formation of adsorbed carbon and boron atoms from BC adsorbed on Ir(111) by harmonic transition-state theory on RPBE//rev-vdW-DF2 → base-10 logarithm of the forward reaction rate constant in s⁻¹ at 200 °C 2.6, base-10 logarithm of the forward reaction rate constant in s⁻¹ at 300 °C 4.4, base-10 logarithm of the forward reaction rate constant in s⁻¹ at 400 °C 5.7, log10 kb (s⁻¹ per site, unit coverages) at 300 °C 2.1
elementary step CCCHCHCCHO* + O* → CCCHCHCCO* + OH* on Mo(111) by harmonic transition-state theory on RPBE//rev-vdW-DF2 → log₁₀(k1/s⁻¹), forward step, per site with θ = 1 for each adsorbed reactant, T = 200 °C 4.5, log₁₀(k1/s⁻¹), forward step, per site with θ = 1 for each adsorbed reactant, T = 300 °C 6.0, log₁₀(k1/s⁻¹), forward step, per site with θ = 1 for each adsorbed reactant, T = 400 °C 7.1, log10 kb (s⁻¹ per site, unit coverages) at 300 °C 4.1
elementary step Ru(cyclo[CCHCHCHCHCH])(ads) → Ru(ads) + cyclo[CCHCHCHCHCH](ads) on the Ru(101̄1) surface by harmonic transition-state theory on rev-vdW-DF2 (remark: this method missed its lab check on barriers) → base-10 logarithm of the forward reaction rate constant in s⁻¹ at 200 °C 8.5, base-10 logarithm of the forward reaction rate constant in s⁻¹ at 300 °C 9.4, base-10 logarithm of the forward reaction rate constant in s⁻¹ at 400 °C 9.9, log10 kb (s⁻¹ per site, unit coverages) at 300 °C 7.6
the reaction Mo(NH)(CO)2* → Mo(NH)(CO)* + CO* on Mo/N-terminated β-Mo2N(001) by harmonic transition-state theory on rev-vdW-DF2 (remark: this method missed its lab check on barriers) → base-10 logarithm of the forward reaction rate constant in s⁻¹ at 200 °C 7.6, base-10 logarithm of the forward reaction rate constant in s⁻¹ at 300 °C 8.4, base-10 logarithm of the forward reaction rate constant in s⁻¹ at 400 °C 9.0, log10 kb (s⁻¹ per site, unit coverages) at 300 °C 8.1
elementary step C₂H₄* + O* → CH₂CH* + OH* on Rh(111) by harmonic transition-state theory on optB88-vdW//rev-vdW-DF2 (remark: the same calculation in rev-vdW-DF2 missed its lab check on barriers) → log₁₀(k1/s⁻¹), forward step, per site with θ = 1 for each adsorbed reactant, T = 200 °C -1.8, log₁₀(k1/s⁻¹), forward step, per site with θ = 1 for each adsorbed reactant, T = 300 °C 0.7, log₁₀(k1/s⁻¹), forward step, per site with θ = 1 for each adsorbed reactant, T = 400 °C 2.5, log10 kb (s⁻¹ per site, unit coverages) at 300 °C 3.4
the reaction CH3CHC* → CH2CHC* + H* on Al-terminated Al3Ta(110) by harmonic transition-state theory on r²SCAN+rVV10//rev-vdW-DF2 (remark: the same calculation in rev-vdW-DF2 missed its lab check on barriers) → base-10 logarithm of the forward reaction rate constant in s⁻¹ at 200 °C -1.9, base-10 logarithm of the forward reaction rate constant in s⁻¹ at 300 °C 0.7, base-10 logarithm of the forward reaction rate constant in s⁻¹ at 400 °C 2.6, log10 kb (s⁻¹ per site, unit coverages) at 300 °C 6.3
the reaction SiBr(CH3)3* → Si(CH3)3* + Br* on W(110) by harmonic transition-state theory on optB88-vdW//rev-vdW-DF2 (remark: the same calculation in rev-vdW-DF2 missed its lab check on barriers) → base-10 logarithm of the forward reaction rate constant in s⁻¹ at 200 °C 8.4, base-10 logarithm of the forward reaction rate constant in s⁻¹ at 300 °C 9.0, base-10 logarithm of the forward reaction rate constant in s⁻¹ at 400 °C 9.5, log10 kb (s⁻¹ per site, unit coverages) at 300 °C -2.3, log10 of the reaction probability per gas-surface collision at 300 °C -0.3
reaction Si2H6* → 2 SiH3* on Mo/Si-terminated tetragonal MoSi2(110) by harmonic transition-state theory on rev-vdW-DF2 (remark: this method missed its lab check on barriers; an adsorbate has partly split; it probably has a faster way to split) → base-10 logarithm of the forward reaction rate constant in s⁻¹ at 200 °C 8.4, base-10 logarithm of the forward reaction rate constant in s⁻¹ at 300 °C 9.1, base-10 logarithm of the forward reaction rate constant in s⁻¹ at 400 °C 9.6
surface reaction chd(ads) → cyclo[CH₂CHCHCHCHCH](ads) + H(ads) on Ni(111), chd: 1,3-cyclohexadiene by harmonic transition-state theory on rev-vdW-DF2 (remark: this method missed its lab check on barriers) → base-10 logarithm of the forward reaction rate constant in s⁻¹ at 200 °C 12.5, base-10 logarithm of the forward reaction rate constant in s⁻¹ at 300 °C 12.5, base-10 logarithm of the forward reaction rate constant in s⁻¹ at 400 °C 12.6, log10 kb (s⁻¹ per site, unit coverages) at 300 °C 6.9, log10 of the reaction probability per gas-surface collision at 300 °C 0.0
the reaction RuCl(CO)* → RuCl* + CO* on Al-terminated RuAl(100) precovered with 5.6 C per nm², 1.07 nm² cell by harmonic transition-state theory on optB88-vdW//rev-vdW-DF2 (remark: the same calculation in rev-vdW-DF2 missed its lab check on clean surfaces' barriers; the surface itself rearranges; the layer rearranges into a higher form than its reference, and a lower one may exist; the barrier may be too high, as the path starts above the reactants' lowest state; the barrier may be too low, as DFT didn't follow the whole path) → base-10 logarithm of the forward reaction rate constant in s⁻¹ at 200 °C -3.1, base-10 logarithm of the forward reaction rate constant in s⁻¹ at 300 °C -0.3, base-10 logarithm of the forward reaction rate constant in s⁻¹ at 400 °C 1.6, log10 kb (s⁻¹ per site, unit coverages) at 300 °C 1.8
the reaction SiHF2* → SiHF* + F* on Ni/Si-terminated NiSi(010) (axes b < a < c) by harmonic transition-state theory on RPBE//rev-vdW-DF2 → base-10 logarithm of the forward reaction rate constant in s⁻¹ at 200 °C 9.6, base-10 logarithm of the forward reaction rate constant in s⁻¹ at 300 °C 10.1, base-10 logarithm of the forward reaction rate constant in s⁻¹ at 400 °C 10.4, log10 kb (s⁻¹ per site, unit coverages) at 300 °C 6.1